DFT results

We ran PBEsol on Sr on In's site in bixbyite In2O3 [Ia-3] (S6-symmetric In site, charge -1) and found that its shortest Sr–O distance around Sr (×6) is 2.41 Å and its force constant k of the Sr–O stretch (6 nearest O atoms) is 3.4 eV/Å².